Compound & Space group & Case & Functional & Remark & Result & expt. \\
\hline
zinc-blende InP & - & (N$_{\mathrm{P}}$–O$_{\mathrm{P}}$) defect complex, charge 0, Cs symmetry, local vibrational mode: the 5th highest of 6 & r²SCAN & - & vibrational frequency in the harmonic approximation 384 cm-1; harmonic vibrational frequency with ¹⁸O substituted for ¹⁶O at the defect O atom 365 cm-1 & - \\
bare Si(100), with buckled dimers (p(2×2)) & - & S atom (in C2H5S; bonded to C, and to Si of the surface) of reacted EtSH (split into C2H5S (on Si) and H (on Si)), coverage 0.85 per nm² & r2SCAN ΔSCF on r2SCAN+rVV10 geometries & not checked against measurements; other products may be lower & S 2p3/2 XPS chemical shift with respect to gaseous ethanethiol (S bonded to H and C) -1.98 eV; initial-state part of the S 2p3/2 shift (relative to S bonded to H and C in gaseous EtSH) 0.62 eV; final-state (screening) part of the S 2p3/2 shift (relative to S bonded to H and C in gaseous EtSH) -2.60 eV & - \\
dried a-SiO$_{2}$ slab with a free OH coverage of 1.4 nm⁻² and strained Si exposed at the surface & - & surface O atom (bonded to 2 Si, and to Hf of the adsorbate; 0.7 Å below the adsorbate-free surface's top heavy atom) beside intact adsorbed Hf(MeCp)2Me(OMe), coverage = 0.69/nm2 & PBEsol ΔSCF on r2SCAN+rVV10 geometries & its lab check passed, but had no case like this; one small patch, and a learned potential made the glass; the surface is metastable, as it has a lower form & E$_{B}$(O 1s) (adsorbate-free surface E$_{vac}$ = 0, calibrated to one experimental line) 536.98 eV; O 1s chemical shift referenced to the substrate's own O 1s line -1.19 eV & - \\
rock-salt LaS & Fm$\bar{3}$m & - & RPBE + Boltzmann transport with electron-phonon scattering & the same calculation in r2SCAN missed its lab check on Hall coefficients for a constant mean free path; without dispersion, so weakly bound layers or chains may lie too far apart & ordinary Hall effect (OHE) coefficient at 295 K (weak field, negative for electrons) -3.01 ×10⁻¹⁰ m³/C; 295 K carrier Hall mobility (phonon scattering only) 15 cm²/(V s) & - \\
non-crystalline SiCN hydrogenated to 21 at.% H (cell formula Si$_{46}$N$_{32}$C$_{26}$H$_{28}$) & - & reaction Si-N + HF → Si-F + H-N of one molecule with one Si-N bond, single site selected for low E$_{TS}$, d(Si–N) = 1.77 Å, attacked Si bonded to 1 H + 3 N, leaving N to 3 Si, ∠Si–N–Si = 113° and 116° from this bond & rev-vdW-DF2 on r2SCAN+rVV10 geometries & the same calculation in r2SCAN+rVV10 missed its lab check on reaction energies; the glass is a bond-switching model; this glass's gap and easiest reactions may be those of defects & reaction energy ΔE referenced to the isolated molecule and the bare glass, negative if favorable -1.11 eV & - \\
polar orthorhombic (Pca21) ZrO$_{2}$ with Y on 6.25% of the cation sites and compensating vacancies on 1.56% of the O sites & - & (001) film, -3% biaxial strain, Zr$_{30}$Y$_{2}$O$_{63}$ SQS cell, homogeneous polarization switching via Pbcm with O crossing the cation planes & LDA & the same calculation in r2SCAN+rVV10 missed its lab check; real films switch at far lower fields & E$_{c}$ (intrinsic, max. path slope, forward) 18.0 MV/cm; theoretical intrinsic coercivity from the steepest slope of the polarization-reversal path, backward 16.3 MV/cm & - \\
SiCl$_{4}$ on As-dimer-terminated GaAs(100)-(2×2) with an H coverage of one per dimer & - & 0.78 intact molecules per nm² & ωB97M-V//r2SCAN+rVV10 & not checked against measurements & E$_{slab}$+ads − E$_{slab}$ − E$_{ads}$,free -0.52 eV & - \\
wurtzite Ga0.75Sc0.25N with La on 16.7% of the cation sites & - & stress-free, one quasi-random Ga28Sc12La8N48 cell & LDA & the same calculation in HSE06 missed its lab check & computed bandgap (counting any defect levels) 1.62 eV & - \\
gaseous Mo(C20H30Si)H2 (C20H30Si has SMILES Cc1c(C)c(C)[c-]([Si](C)(C)[c-]2c(C)c(C)c(C)c2C)c1C) & - & from the crystal with space group P-1, 4 formula units per primitive cell, hypothetical packing copied from the W analogue & rev-vdW-DF2 & - & total dipole moment μ$_{tot}$ 0.84 D; average Mo–C bond length 2.294 Å & - \\
hexagonal CuH & P6$_{3}$mc & - & rev-vdW-DF2 & not checked against measurements & formation enthalpy 0.14 eV per atom & formation enthalpy 5.1 kcal/mol, or 0.111 eV/atom (298 K) \\
isolated Cu adatom on W(110) with 25% Zr in the top layer & - & - & PBEsol & the same calculation in r2SCAN+rVV10 missed its lab check on metal adatoms; the added element's arrangement is assumed & energy change on adsorbing an isolated atom on the surface (negative if bound) -3.967 eV & - \\
gas-phase dissociative electron attachment e⁻ + MeC≡CMe → CH3CC⁻ + CH3 & - & parent molecule: 2-butyne & PBE0-D3(BJ)//ωB97X-D3(BJ) & not checked against measurements & thermochemical onset at 0 K 2.76 eV & - \\